Relaxed structures from a DFT study of the etch step (*Ge)(*GeH)2GeF + HF(g) + HF(g) → (*GeH)2GeF2 + *GeH + HF(g) (HF breaking the Ge-Ge back bond, with a second HF as the proton's relay) on Ge(110), with one H on each top Ge atom

They can include metastable forms, forms that only their symmetry keeps from distorting, and reference structures, such as a clean host or a free molecule. Many lattices were held, and may come from another functional. Learned potentials proposed many of the starting structures, and made any amorphous part.

A slab (3 F, 60 Ge and 25 H atoms), relaxed in r2SCAN+rVV10 with the first 24 atoms held:
88
Lattice="11.9997 0 0 0 11.3135 0 0 0 27.5" pbc="T T F"
H 2 0.518 6
H 6 0.518 6
H 10 0.518 6
H 0 3.724 6
H 4 3.724 6
H 8 3.724 6
H 2 6.175 6
H 6 6.175 6
H 10 6.175 6
H 0 9.381 6
H 4 9.381 6
H 8 9.381 6
Ge 2 1.414 7.253
Ge 6 1.414 7.253
Ge 10 1.414 7.253
Ge 0 2.828 7.253
Ge 4 2.828 7.253
Ge 8 2.828 7.253
Ge 2 7.071 7.253
Ge 6 7.071 7.253
Ge 10 7.071 7.253
Ge 0 8.485 7.253
Ge 4 8.485 7.253
Ge 8 8.485 7.253
Ge 2 0.001 9.237
Ge 9.999 0.001 9.238
Ge 0.001 4.244 9.235
Ge 4.002 4.245 9.236
Ge 7.998 4.245 9.237
Ge 2 5.657 9.238
Ge 6 5.659 9.242
Ge 10 5.656 9.238
Ge 0 9.9 9.238
Ge 3.998 9.899 9.235
Ge 8.001 9.899 9.234
Ge 6 11.31 9.235
Ge 2 1.413 11.233
Ge 5.999 1.415 11.228
Ge 10.001 1.415 11.234
Ge 0.001 2.831 11.231
Ge 4 2.834 11.235
Ge 7.999 2.833 11.238
Ge 1.999 7.063 11.237
Ge 5.998 7.062 11.247
Ge 10.001 7.064 11.235
Ge 0 8.485 11.233
Ge 3.999 8.481 11.228
Ge 7.999 8.479 11.225
Ge 1.995 0.006 13.231
Ge 0 4.233 13.233
Ge 4.004 4.24 13.242
Ge 7.991 4.254 13.236
Ge 1.997 5.652 13.237
Ge 10.006 5.654 13.236
Ge 0.002 9.893 13.235
Ge 3.978 9.882 13.232
Ge 8.014 9.881 13.227
Ge 5.996 11.27 13.202
Ge 10.001 11.311 13.226
Ge 5.994 5.682 13.276
Ge 5.99 1.498 15.092
Ge 1.976 1.402 15.233
Ge 10.009 1.406 15.217
Ge 3.948 2.823 15.245
Ge 8.03 2.819 15.224
Ge 11.995 2.811 15.216
Ge 2.001 7.076 15.214
Ge 10.005 7.078 15.213
Ge 0.004 8.464 15.215
Ge 3.98 8.485 15.228
Ge 8.022 8.48 15.219
Ge 6 7.127 15.263
H 3.906 9.424 16.449
H 8.106 9.426 16.435
H 1.961 0.487 16.473
H 10.004 0.505 16.474
H 4.01 3.738 16.485
H 7.981 3.708 16.488
H 11.988 3.713 16.474
H 2 6.171 16.469
H 6.003 6.213 16.51
H 10.002 6.169 16.466
H 0.006 9.374 16.467
F 5.989 0.405 16.604
H 6.092 10.224 17.439
H 4.807 0.907 17.673
F 6.034 9.44 17.945
F 4.063 1.296 18.091

A slab (3 F, 60 Ge and 25 H atoms), relaxed in r2SCAN+rVV10 with the first 24 atoms held:
88
Lattice="11.9997 0 0 0 11.3135 0 0 0 27.5" pbc="T T F"
H 2 0.518 6
H 6 0.518 6
H 10 0.518 6
H 0 3.724 6
H 4 3.724 6
H 8 3.724 6
H 2 6.175 6
H 6 6.175 6
H 10 6.175 6
H 0 9.381 6
H 4 9.381 6
H 8 9.381 6
Ge 2 1.414 7.253
Ge 6 1.414 7.253
Ge 10 1.414 7.253
Ge 0 2.828 7.253
Ge 4 2.828 7.253
Ge 8 2.828 7.253
Ge 2 7.071 7.253
Ge 6 7.071 7.253
Ge 10 7.071 7.253
Ge 0 8.485 7.253
Ge 4 8.485 7.253
Ge 8 8.485 7.253
Ge 1.999 0.001 9.24
Ge 10.001 0.002 9.24
Ge 0.001 4.243 9.237
Ge 3.998 4.247 9.238
Ge 8.003 4.247 9.241
Ge 1.997 5.66 9.24
Ge 6 5.657 9.239
Ge 10.004 5.66 9.241
Ge 0 9.901 9.238
Ge 3.995 9.897 9.238
Ge 8.005 9.896 9.237
Ge 6 11.3 9.214
Ge 1.999 1.414 11.239
Ge 5.999 1.411 11.182
Ge 10.002 1.415 11.239
Ge 0.001 2.835 11.24
Ge 4 2.825 11.229
Ge 7.998 2.825 11.237
Ge 1.994 7.067 11.241
Ge 5.999 7.066 11.237
Ge 10.007 7.066 11.242
Ge 0 8.497 11.242
Ge 3.996 8.483 11.237
Ge 8.004 8.48 11.235
Ge 5.998 11.263 13.118
Ge 2.009 0.014 13.246
Ge 9.989 0.003 13.237
Ge 4.008 4.232 13.23
Ge 7.989 4.243 13.238
Ge 2.002 5.653 13.241
Ge 5.995 5.665 13.244
Ge 10.002 5.653 13.244
Ge 0.003 9.913 13.244
Ge 3.988 9.887 13.243
Ge 8.006 9.884 13.24
Ge 0.002 4.228 13.253
H 6.001 0.943 14.303
Ge 9.997 1.399 15.236
Ge 0.002 2.788 15.231
Ge 1.999 7.088 15.219
Ge 5.996 7.086 15.228
Ge 9.999 7.091 15.219
Ge 0 8.475 15.212
Ge 4 8.477 15.234
Ge 7.994 8.474 15.23
Ge 2.003 1.395 15.257
Ge 3.831 2.993 15.333
Ge 8.162 2.994 15.339
Ge 5.996 2.226 16.194
H 3.469 4.081 16.371
H 8.544 4.055 16.402
H 2.011 0.488 16.503
H 9.987 0.496 16.491
H 11.991 3.693 16.486
H 1.982 6.196 16.483
H 5.997 6.165 16.474
H 10.01 6.198 16.482
H 4 9.394 16.478
H 7.996 9.391 16.474
H 11.997 9.377 16.47
F 6.018 0.535 16.66
F 5.957 2.882 17.867
F 3.568 2.147 18.463
H 4.462 2.44 18.462

A slab (3 F, 60 Ge and 25 H atoms), relaxed in r2SCAN+rVV10 with the first 24 atoms held:
88
Lattice="11.9997 0 0 0 11.3135 0 0 0 27.5" pbc="T T F"
H 2 0.518 6
H 6 0.518 6
H 10 0.518 6
H 0 3.724 6
H 4 3.724 6
H 8 3.724 6
H 2 6.175 6
H 6 6.175 6
H 10 6.175 6
H 0 9.381 6
H 4 9.381 6
H 8 9.381 6
Ge 2 1.414 7.253
Ge 6 1.414 7.253
Ge 10 1.414 7.253
Ge 0 2.828 7.253
Ge 4 2.828 7.253
Ge 8 2.828 7.253
Ge 2 7.071 7.253
Ge 6 7.071 7.253
Ge 10 7.071 7.253
Ge 0 8.485 7.253
Ge 4 8.485 7.253
Ge 8 8.485 7.253
Ge 2 0.003 9.239
Ge 10.001 0 9.238
Ge 0 4.243 9.237
Ge 3.997 4.245 9.242
Ge 8.001 4.246 9.239
Ge 1.997 5.659 9.24
Ge 5.998 5.655 9.237
Ge 10.002 5.659 9.24
Ge 0.002 9.902 9.236
Ge 3.995 9.897 9.238
Ge 8.004 9.898 9.237
Ge 5.999 11.303 9.221
Ge 1.998 1.411 11.238
Ge 5.997 1.409 11.199
Ge 10.001 1.411 11.235
Ge 0 2.832 11.237
Ge 3.998 2.825 11.239
Ge 7.998 2.821 11.232
Ge 1.994 7.065 11.24
Ge 5.997 7.065 11.232
Ge 10.008 7.07 11.237
Ge 0.002 8.497 11.237
Ge 3.995 8.481 11.233
Ge 8.001 8.477 11.23
Ge 5.995 11.254 13.136
Ge 2.01 0 13.235
Ge 4.007 4.237 13.241
Ge 7.993 4.249 13.221
Ge 11.999 4.231 13.246
Ge 1.997 5.655 13.244
Ge 5.996 5.668 13.242
Ge 10.004 5.661 13.239
Ge 0.001 9.904 13.244
Ge 3.988 9.872 13.246
Ge 8.003 9.875 13.236
Ge 9.988 11.307 13.228
H 5.995 0.903 14.346
Ge 1.996 1.381 15.243
Ge 9.995 1.391 15.223
Ge 0 2.784 15.217
Ge 1.996 7.085 15.223
Ge 5.997 7.08 15.229
Ge 10.002 7.092 15.22
Ge 0.002 8.476 15.218
Ge 3.999 8.466 15.241
Ge 7.995 8.469 15.229
Ge 3.823 2.987 15.343
Ge 8.178 3.008 15.321
Ge 6.011 2.346 16.256
H 3.417 4.055 16.391
H 8.603 4.069 16.369
H 2.003 0.485 16.496
H 9.981 0.499 16.485
H 11.984 3.682 16.478
H 6.007 6.148 16.466
H 1.974 6.188 16.482
H 10.015 6.195 16.48
H 3.993 9.38 16.484
H 7.995 9.392 16.469
H 11.998 9.382 16.474
F 6.068 0.635 16.784
H 4.832 0.147 17.742
F 6.003 3.067 17.851
F 4.017 11.259 18.165

A slab (3 F, 60 Ge and 25 H atoms), relaxed in r2SCAN+rVV10 with the first 24 atoms held:
88
Lattice="11.9997 0 0 0 11.3135 0 0 0 27.5" pbc="T T F"
H 2 0.518 6
H 6 0.518 6
H 10 0.518 6
H 0 3.724 6
H 4 3.724 6
H 8 3.724 6
H 2 6.175 6
H 6 6.175 6
H 10 6.175 6
H 0 9.381 6
H 4 9.381 6
H 8 9.381 6
Ge 2 1.414 7.253
Ge 6 1.414 7.253
Ge 10 1.414 7.253
Ge 0 2.828 7.253
Ge 4 2.828 7.253
Ge 8 2.828 7.253
Ge 2 7.071 7.253
Ge 6 7.071 7.253
Ge 10 7.071 7.253
Ge 0 8.485 7.253
Ge 4 8.485 7.253
Ge 8 8.485 7.253
Ge 1.999 0 9.237
Ge 10 0.003 9.239
Ge 0.001 4.243 9.237
Ge 3.999 4.247 9.239
Ge 8.003 4.246 9.241
Ge 1.998 5.66 9.241
Ge 6.001 5.655 9.237
Ge 10.003 5.659 9.24
Ge 3.997 9.898 9.237
Ge 8.005 9.897 9.238
Ge 11.998 9.902 9.236
Ge 6.001 11.303 9.222
Ge 1.998 1.411 11.234
Ge 6.003 1.41 11.202
Ge 10.001 1.412 11.237
Ge 0 2.832 11.237
Ge 4.001 2.822 11.232
Ge 8.001 2.826 11.238
Ge 1.992 7.07 11.239
Ge 6.003 7.065 11.233
Ge 10.007 7.065 11.241
Ge 3.999 8.478 11.23
Ge 8.005 8.48 11.233
Ge 11.998 8.497 11.238
Ge 6.006 11.255 13.14
Ge 9.99 0.001 13.234
Ge 0.002 4.229 13.247
Ge 7.993 4.239 13.239
Ge 4.006 4.25 13.221
Ge 1.994 5.662 13.241
Ge 6.002 5.669 13.243
Ge 10.004 5.654 13.244
Ge 3.997 9.875 13.236
Ge 8.013 9.871 13.245
Ge 11.998 9.905 13.244
Ge 2.013 11.307 13.227
H 6.005 0.899 14.354
Ge 2.007 1.389 15.223
Ge 10.002 1.381 15.243
Ge 0.001 2.78 15.219
Ge 1.996 7.094 15.222
Ge 6.003 7.082 15.23
Ge 10.005 7.085 15.223
Ge 4.004 8.47 15.23
Ge 8.002 8.466 15.241
Ge 11.997 8.479 15.219
Ge 3.818 3.013 15.322
Ge 8.178 2.993 15.342
Ge 5.989 2.368 16.26
H 3.388 4.072 16.37
H 8.591 4.063 16.385
H 2.024 0.496 16.484
H 9.992 0.483 16.494
H 0.017 3.679 16.479
H 5.992 6.15 16.467
H 1.982 6.199 16.483
H 10.029 6.19 16.484
H 0 9.385 16.474
H 4.005 9.393 16.471
H 8.01 9.382 16.483
F 5.939 0.662 16.806
H 7.185 0.161 17.746
F 5.998 3.109 17.847
F 7.998 11.261 18.166

A slab (3 F, 60 Ge and 25 H atoms), relaxed in r2SCAN+rVV10 with the first 24 atoms held:
88
Lattice="11.9997 0 0 0 11.3135 0 0 0 27.5" pbc="T T F"
H 2 0.518 6
H 6 0.518 6
H 10 0.518 6
H 0 3.724 6
H 4 3.724 6
H 8 3.724 6
H 2 6.175 6
H 6 6.175 6
H 10 6.175 6
H 0 9.381 6
H 4 9.381 6
H 8 9.381 6
Ge 2 1.414 7.253
Ge 6 1.414 7.253
Ge 10 1.414 7.253
Ge 0 2.828 7.253
Ge 4 2.828 7.253
Ge 8 2.828 7.253
Ge 2 7.071 7.253
Ge 6 7.071 7.253
Ge 10 7.071 7.253
Ge 0 8.485 7.253
Ge 4 8.485 7.253
Ge 8 8.485 7.253
Ge 2 0 9.236
Ge 10.001 0.001 9.238
Ge 3.997 4.245 9.236
Ge 7.997 4.243 9.238
Ge 11.996 4.245 9.238
Ge 1.997 5.658 9.238
Ge 5.998 5.657 9.238
Ge 9.997 5.658 9.239
Ge 0 9.901 9.237
Ge 3.999 9.897 9.238
Ge 8.004 9.898 9.239
Ge 6.002 11.307 9.231
Ge 1.999 1.411 11.23
Ge 5.999 1.415 11.221
Ge 10.003 1.411 11.237
Ge 0.001 2.833 11.236
Ge 3.997 2.83 11.229
Ge 8.003 2.828 11.234
Ge 1.999 7.068 11.236
Ge 6.001 7.065 11.239
Ge 10.004 7.065 11.238
Ge 0.001 8.488 11.235
Ge 4.001 8.485 11.237
Ge 8.003 8.483 11.236
Ge 1.999 0.011 13.232
Ge 10.006 -0.001 13.237
Ge 0.005 4.23 13.248
Ge 3.998 4.24 13.228
Ge 8.003 4.247 13.232
Ge 1.997 5.66 13.238
Ge 5.998 5.661 13.245
Ge 10.01 5.658 13.241
Ge 0.006 9.894 13.24
Ge 3.986 9.89 13.242
Ge 8.01 9.891 13.241
Ge 5.998 11.286 13.2
Ge 5.997 1.508 15.09
Ge 1.992 1.406 15.234
Ge 10.019 1.412 15.229
Ge 0.01 2.812 15.24
Ge 3.96 2.835 15.234
Ge 8.039 2.824 15.225
Ge 1.999 7.078 15.224
Ge 5.993 7.09 15.225
Ge 9.997 7.086 15.221
Ge 0.001 8.47 15.223
Ge 3.991 8.474 15.23
Ge 7.996 8.473 15.226
H 1.989 0.449 16.443
H 9.999 0.507 16.484
H 0.006 3.716 16.493
H 7.981 3.716 16.489
H 4.031 3.752 16.471
H 1.999 6.164 16.473
H 5.996 6.177 16.476
H 10.001 6.173 16.473
H 0.002 9.378 16.476
H 3.984 9.384 16.481
H 8 9.387 16.475
F 6.002 0.396 16.554
H 4.941 0.286 17.62
F 4.239 0.222 18.273
F 2.69 2.267 18.331
H 3.25 1.509 18.374

A slab (3 F, 60 Ge and 25 H atoms), relaxed in r2SCAN+rVV10 with the first 24 atoms held:
88
Lattice="11.9997 0 0 0 11.3135 0 0 0 27.5" pbc="T T F"
H 2 0.518 6
H 6 0.518 6
H 10 0.518 6
H 0 3.724 6
H 4 3.724 6
H 8 3.724 6
H 2 6.175 6
H 6 6.175 6
H 10 6.175 6
H 0 9.381 6
H 4 9.381 6
H 8 9.381 6
Ge 2 1.414 7.253
Ge 6 1.414 7.253
Ge 10 1.414 7.253
Ge 0 2.828 7.253
Ge 4 2.828 7.253
Ge 8 2.828 7.253
Ge 2 7.071 7.253
Ge 6 7.071 7.253
Ge 10 7.071 7.253
Ge 0 8.485 7.253
Ge 4 8.485 7.253
Ge 8 8.485 7.253
Ge 2 0 9.235
Ge 10.001 0.001 9.239
Ge 3.999 4.245 9.235
Ge 7.999 4.245 9.237
Ge 11.997 4.245 9.237
Ge 1.998 5.657 9.238
Ge 5.998 5.658 9.239
Ge 9.999 5.658 9.239
Ge 0.001 9.901 9.236
Ge 3.998 9.898 9.238
Ge 8.004 9.897 9.239
Ge 6.002 11.307 9.232
Ge 1.998 1.412 11.228
Ge 6 1.415 11.22
Ge 10.003 1.411 11.237
Ge 0 2.832 11.235
Ge 3.997 2.829 11.228
Ge 8.003 2.83 11.233
Ge 1.997 7.066 11.235
Ge 6 7.067 11.239
Ge 10.004 7.066 11.238
Ge 0 8.49 11.234
Ge 3.998 8.483 11.236
Ge 8.002 8.482 11.236
Ge 1.997 0.014 13.23
Ge 10.005 0 13.236
Ge 0.002 4.226 13.25
Ge 3.997 4.24 13.227
Ge 8.001 4.249 13.23
Ge 1.993 5.657 13.237
Ge 5.996 5.662 13.245
Ge 10.011 5.657 13.24
Ge 0.005 9.895 13.239
Ge 3.981 9.89 13.24
Ge 8.011 9.888 13.242
Ge 5.997 11.281 13.197
Ge 5.995 1.505 15.083
Ge 1.99 1.405 15.233
Ge 10.016 1.412 15.226
Ge 0.008 2.81 15.243
Ge 3.959 2.832 15.23
Ge 8.036 2.822 15.22
Ge 2 7.078 15.222
Ge 5.994 7.093 15.225
Ge 10 7.084 15.22
Ge 0.003 8.468 15.221
Ge 3.992 8.477 15.23
Ge 8 8.473 15.228
H 1.995 0.447 16.441
H 9.991 0.507 16.48
H 0.003 3.715 16.496
H 4.034 3.743 16.472
H 7.972 3.706 16.488
H 1.999 6.164 16.472
H 5.994 6.18 16.475
H 10.002 6.172 16.472
H 0.002 9.376 16.474
H 3.985 9.388 16.48
H 8.004 9.387 16.475
F 6 0.4 16.552
H 4.941 0.337 17.62
F 4.24 0.307 18.277
F 2.617 2.304 18.33
H 3.206 1.571 18.372

A slab (3 F, 60 Ge and 25 H atoms), relaxed in r2SCAN+rVV10 with the first 24 atoms held:
88
Lattice="11.9997 0 0 0 11.3135 0 0 0 27.5" pbc="T T F"
H 2 0.518 6
H 6 0.518 6
H 10 0.518 6
H 0 3.724 6
H 4 3.724 6
H 8 3.724 6
H 2 6.175 6
H 6 6.175 6
H 10 6.175 6
H 0 9.381 6
H 4 9.381 6
H 8 9.381 6
Ge 2 1.414 7.253
Ge 6 1.414 7.253
Ge 10 1.414 7.253
Ge 0 2.828 7.253
Ge 4 2.828 7.253
Ge 8 2.828 7.253
Ge 2 7.071 7.253
Ge 6 7.071 7.253
Ge 10 7.071 7.253
Ge 0 8.485 7.253
Ge 4 8.485 7.253
Ge 8 8.485 7.253
Ge 2.001 0.001 9.238
Ge 9.999 0.001 9.239
Ge 3.998 4.244 9.239
Ge 7.996 4.243 9.238
Ge 11.997 4.244 9.235
Ge 1.997 5.657 9.237
Ge 5.998 5.657 9.241
Ge 9.997 5.655 9.237
Ge 0 9.902 9.237
Ge 3.999 9.899 9.234
Ge 8.002 9.899 9.236
Ge 6.001 11.309 9.235
Ge 2.001 1.415 11.235
Ge 6.003 1.412 11.23
Ge 10 1.412 11.236
Ge 0 2.828 11.229
Ge 4.003 2.832 11.24
Ge 8 2.832 11.237
Ge 1.999 7.066 11.232
Ge 6.001 7.063 11.245
Ge 10 7.064 11.233
Ge 4 8.482 11.227
Ge 8.001 8.483 11.23
Ge 11.998 8.486 11.233
Ge 10.005 0.007 13.238
Ge 0.001 4.232 13.229
Ge 7.997 4.24 13.241
Ge 4.01 4.251 13.239
Ge 1.996 5.653 13.231
Ge 10.005 5.651 13.231
Ge -0.001 9.89 13.238
Ge 3.986 9.882 13.23
Ge 8.023 9.882 13.236
Ge 1.998 11.311 13.229
Ge 6.004 11.271 13.208
Ge 6.007 5.68 13.272
Ge 6.01 1.499 15.099
Ge 1.988 1.407 15.221
Ge 10.023 1.407 15.239
Ge 0.005 2.817 15.218
Ge 3.968 2.818 15.229
Ge 8.05 2.827 15.247
Ge 1.998 7.073 15.21
Ge 10.002 7.069 15.212
Ge -0.001 8.458 15.215
Ge 3.98 8.476 15.219
Ge 8.023 8.478 15.229
Ge 6.003 7.122 15.26
H 3.895 9.417 16.44
H 1.991 0.505 16.478
H 10.035 0.493 16.481
H 0.015 3.725 16.471
H 4.022 3.705 16.496
H 7.987 3.743 16.486
H 2.001 6.162 16.462
H 5.999 6.208 16.506
H 10.007 6.158 16.464
H -0.001 9.364 16.47
H 8.097 9.414 16.453
F 6.025 0.409 16.61
H 5.909 10.228 17.45
H 7.199 0.922 17.69
F 5.966 9.439 17.948
F 7.934 1.326 18.109

A slab (3 F, 60 Ge and 25 H atoms), relaxed in r2SCAN+rVV10 with the first 24 atoms held:
88
Lattice="11.9997 0 0 0 11.3135 0 0 0 27.5" pbc="T T F"
H 2 0.518 6
H 6 0.518 6
H 10 0.518 6
H 0 3.724 6
H 4 3.724 6
H 8 3.724 6
H 2 6.175 6
H 6 6.175 6
H 10 6.175 6
H 0 9.381 6
H 4 9.381 6
H 8 9.381 6
Ge 2 1.414 7.253
Ge 6 1.414 7.253
Ge 10 1.414 7.253
Ge 0 2.828 7.253
Ge 4 2.828 7.253
Ge 8 2.828 7.253
Ge 2 7.071 7.253
Ge 6 7.071 7.253
Ge 10 7.071 7.253
Ge 0 8.485 7.253
Ge 4 8.485 7.253
Ge 8 8.485 7.253
Ge 2 0.001 9.236
Ge 10.002 0 9.238
Ge 3.997 4.246 9.236
Ge 7.999 4.246 9.235
Ge 11.998 4.244 9.235
Ge 1.996 5.659 9.24
Ge 5.998 5.656 9.237
Ge 10 5.658 9.237
Ge 0.001 9.9 9.238
Ge 3.999 9.899 9.236
Ge 8.003 9.899 9.238
Ge 6.001 11.308 9.231
Ge 1.996 1.41 11.233
Ge 5.997 1.419 11.218
Ge 10.004 1.412 11.234
Ge 0.001 2.835 11.233
Ge 3.992 2.832 11.234
Ge 8.003 2.827 11.229
Ge 1.996 7.066 11.24
Ge 5.997 7.064 11.234
Ge 10 7.067 11.234
Ge 3.996 8.483 11.23
Ge 7.998 8.482 11.233
Ge 11.998 8.488 11.236
Ge 0.001 4.244 13.235
Ge 3.99 4.244 13.237
Ge 8.002 4.243 13.225
Ge 5.998 5.651 13.234
Ge 10.005 5.662 13.237
Ge 3.986 9.885 13.234
Ge 8.009 9.888 13.236
Ge 11.998 9.888 13.245
Ge 1.994 11.312 13.229
Ge 5.995 11.281 13.189
Ge 10.001 11.312 13.231
Ge 1.993 5.675 13.255
Ge 5.989 1.493 15.086
Ge 1.972 1.404 15.22
Ge 10.008 1.412 15.22
Ge 3.95 2.817 15.23
Ge 8.026 2.819 15.219
Ge 11.994 2.817 15.211
Ge 2.003 7.103 15.242
Ge 6.006 7.08 15.207
Ge 10.007 7.086 15.218
Ge 0 8.483 15.242
Ge 4.013 8.472 15.222
Ge 8.004 8.468 15.219
F 5.994 0.37 16.541
H 1.949 0.495 16.464
H 10.006 0.512 16.478
H 4.014 3.706 16.494
H 7.968 3.711 16.482
H 11.992 3.718 16.469
H 2.007 6.18 16.484
H 6.008 6.166 16.457
H 9.995 6.168 16.465
H 4.062 9.391 16.458
H 7.998 9.38 16.467
H 11.982 9.396 16.486
H 4.903 0.306 17.591
F 4.186 0.331 18.228
F 2.218 9.958 18.17
H 2.95 10.546 18.223

A slab (2 F, 60 Ge and 24 H atoms), relaxed in r2SCAN+rVV10 with the first 24 atoms held:
86
Lattice="11.9997 0 0 0 11.3135 0 0 0 27.5" pbc="T T F"
H 2 0.518 6
H 6 0.518 6
H 10 0.518 6
H 0 3.724 6
H 4 3.724 6
H 8 3.724 6
H 2 6.175 6
H 6 6.175 6
H 10 6.175 6
H 0 9.381 6
H 4 9.381 6
H 8 9.381 6
Ge 2 1.414 7.253
Ge 6 1.414 7.253
Ge 10 1.414 7.253
Ge 0 2.828 7.253
Ge 4 2.828 7.253
Ge 8 2.828 7.253
Ge 2 7.071 7.253
Ge 6 7.071 7.253
Ge 10 7.071 7.253
Ge 0 8.485 7.253
Ge 4 8.485 7.253
Ge 8 8.485 7.253
Ge 2.003 0.002 9.24
Ge 10.002 0.002 9.239
Ge -0.001 4.243 9.237
Ge 3.997 4.242 9.243
Ge 8 4.242 9.243
Ge 1.997 5.658 9.239
Ge 5.998 5.653 9.237
Ge 10 5.657 9.239
Ge 0.002 9.902 9.236
Ge 3.999 9.895 9.24
Ge 8.005 9.898 9.237
Ge 6.001 11.304 9.222
Ge 2.004 1.413 11.239
Ge 6.003 1.408 11.201
Ge 10.004 1.414 11.238
Ge 0.004 2.833 11.24
Ge 4.006 2.825 11.243
Ge 8.001 2.824 11.241
Ge 1.994 7.065 11.24
Ge 6 7.064 11.233
Ge 10.005 7.065 11.238
Ge 0 8.494 11.236
Ge 3.997 8.478 11.236
Ge 8.003 8.478 11.231
Ge 6.001 11.261 13.142
Ge 4.012 4.241 13.243
Ge 7.992 4.239 13.242
Ge 2.001 5.654 13.242
Ge 6.003 5.669 13.244
Ge 10.002 5.655 13.242
Ge 0.001 9.908 13.24
Ge 3.997 9.877 13.241
Ge 8.005 9.875 13.237
Ge 2.015 11.31 13.233
Ge 9.987 11.31 13.232
Ge 0.001 4.229 13.251
H 6.003 0.894 14.36
Ge 2.013 1.391 15.232
Ge 9.989 1.393 15.231
Ge 0.001 2.776 15.221
Ge 2.001 7.089 15.22
Ge 6.004 7.084 15.231
Ge 10.006 7.09 15.22
Ge 0.004 8.477 15.211
Ge 4.006 8.472 15.236
Ge 8.002 8.473 15.234
Ge 3.839 3.001 15.349
Ge 8.163 3.002 15.35
Ge 6 2.341 16.314
H 3.383 4.07 16.376
H 8.617 4.072 16.377
H 2.013 0.488 16.486
H 9.986 0.488 16.485
H 0.001 3.675 16.481
H 1.976 6.198 16.484
H 6.004 6.155 16.471
H 10.03 6.198 16.484
H 0.004 9.382 16.468
H 4.005 9.392 16.478
H 8 9.396 16.474
F 6 0.658 16.807
F 6 3.119 17.886

A slab (2 F, 60 Ge and 24 H atoms), relaxed in r2SCAN+rVV10 with the first 24 atoms held:
86
Lattice="11.9997 0 0 0 11.3135 0 0 0 27.5" pbc="T T F"
H 2 0.518 6
H 6 0.518 6
H 10 0.518 6
H 0 3.724 6
H 4 3.724 6
H 8 3.724 6
H 2 6.175 6
H 6 6.175 6
H 10 6.175 6
H 0 9.381 6
H 4 9.381 6
H 8 9.381 6
Ge 2 1.414 7.253
Ge 6 1.414 7.253
Ge 10 1.414 7.253
Ge 0 2.828 7.253
Ge 4 2.828 7.253
Ge 8 2.828 7.253
Ge 2 7.071 7.253
Ge 6 7.071 7.253
Ge 10 7.071 7.253
Ge 0 8.485 7.253
Ge 4 8.485 7.253
Ge 8 8.485 7.253
Ge 1.999 0.002 9.239
Ge 9.999 0.003 9.239
Ge 3.995 4.243 9.241
Ge 7.997 4.242 9.242
Ge 11.997 4.242 9.237
Ge 1.995 5.659 9.239
Ge 5.996 5.653 9.236
Ge 9.999 5.656 9.238
Ge 3.996 9.897 9.237
Ge 8.004 9.896 9.237
Ge 11.998 9.902 9.236
Ge 6 11.302 9.218
Ge 2.002 1.415 11.236
Ge 6.002 1.406 11.197
Ge 10.001 1.415 11.236
Ge 0.002 2.833 11.239
Ge 4.005 2.825 11.238
Ge 7.998 2.824 11.24
Ge 1.994 7.069 11.236
Ge 6.001 7.063 11.232
Ge 10.009 7.064 11.236
Ge 0.001 8.496 11.236
Ge 3.999 8.479 11.233
Ge 8.005 8.476 11.23
Ge 6.002 11.257 13.136
Ge 9.988 -0.001 13.229
Ge 0.003 4.231 13.25
Ge 4.012 4.242 13.235
Ge 7.994 4.241 13.238
Ge 2.002 5.657 13.236
Ge 6.003 5.668 13.242
Ge 10.004 5.656 13.238
Ge 0.001 9.911 13.238
Ge 3.996 9.876 13.239
Ge 8.008 9.876 13.233
Ge 2.016 11.312 13.231
H 6.006 0.899 14.346
Ge 2.015 1.394 15.228
Ge 9.993 1.395 15.228
Ge 0.005 2.777 15.218
Ge 2.003 7.091 15.215
Ge 6.006 7.085 15.229
Ge 10.006 7.093 15.215
Ge 0.005 8.478 15.206
Ge 4.007 8.472 15.233
Ge 8.003 8.475 15.23
Ge 3.843 2.999 15.338
Ge 8.166 3 15.343
Ge 6.003 2.316 16.282
H 3.401 4.066 16.371
H 8.606 4.068 16.377
H 2.018 0.491 16.483
H 9.99 0.49 16.481
H 0.002 3.676 16.479
H 1.978 6.197 16.477
H 6.007 6.157 16.469
H 10.03 6.2 16.477
H 0.006 9.38 16.464
H 4.007 9.393 16.475
H 8.002 9.396 16.47
F 5.999 0.629 16.765
F 6.005 3.069 17.867
